DFT results

LiCoOSe in R3m, at 1.5 GPa
functional: PET-OMat-S (machine-learned potential)
lowest optical phonon frequency at Γ (imaginary shown as negative): 179.9 cm-1